Simulation summary

compound; symmetry; system; theory; computed portion of the bandgap spanned by surface states [eV]; computed energy by which filled surface states extend into the bandgap [eV]; computed band gap narrowing due to unoccupied surface states [eV]
Pb3Ti2O7; Imm2, #44; face: (0 1 0); a search for surface states (r2SCAN+rVV10); 0.00; 0.00; 0.00